Calculations on BaZnO<sub>2</sub> (space group P3<sub>1</sub>21) with r2SCAN+SOC yield a VB spin splitting of 16 meV and a conduction-band spin splitting of 0.00 meV.

Calculations on Sr<sub>2</sub>CuZn<sub>2</sub>P<sub>3</sub> (space group P6<sub>3</sub>/mmc) with r2SCAN+SOC yield a VB spin splitting of 0.00 meV, a linear-in-k valence-band spin-splitting parameter of 0.00 eV Å, a conduction-band spin splitting of 0.00 meV and a k-linear conduction-band spin-splitting coefficient of 0.00 eV Å.

Calculations on KZnSF (space group P6<sub>3</sub>mc) with r2SCAN+SOC yield a VB spin splitting of 0.00 meV and a conduction-band spin splitting of 0.00 meV.

With r2SCAN+SOC, we obtain for MgAl<sub>2</sub>Te<sub>4</sub> (space group P-42m) a VB spin splitting of 0.00 meV, a linear-in-k valence-band spin-splitting parameter of 0.09 eV Å, a conduction-band spin splitting of 11 meV and a k-linear conduction-band spin-splitting coefficient of 0.43 eV Å.

Calculations on Li<sub>4</sub>GaRh<sub>3</sub>O<sub>8</sub> (space group R-3m) with r2SCAN+SOC yield a VB spin splitting of 0.00 meV, a linear-in-k valence-band spin-splitting parameter of 0.00 eV Å, a conduction-band spin splitting of 0.00 meV and a k-linear conduction-band spin-splitting coefficient of 0.00 eV Å.

With r2SCAN+SOC, we obtain for TlSnIF<sub>2</sub> (space group P2<sub>1</sub>/m) a VB spin splitting of 0.00 meV, a linear-in-k valence-band spin-splitting parameter of 0.00 eV Å, a conduction-band spin splitting of 0.00 meV and a k-linear conduction-band spin-splitting coefficient of 0.00 eV Å.

Calculations on YAuS<sub>2</sub> (space group P6<sub>3</sub>/mmc) with r2SCAN+SOC yield a VB spin splitting of 0.00 meV, a linear-in-k valence-band spin-splitting parameter of 0.00 eV Å, a conduction-band spin splitting of 0.00 meV and a k-linear conduction-band spin-splitting coefficient of 0.00 eV Å.

Calculations on PdSnSe<sub>3</sub> (space group C2/m) with r2SCAN+SOC yield a VB spin splitting of 0.00 meV, a linear-in-k valence-band spin-splitting parameter of 0.00 eV Å, a conduction-band spin splitting of 0.00 meV and a k-linear conduction-band spin-splitting coefficient of 0.00 eV Å.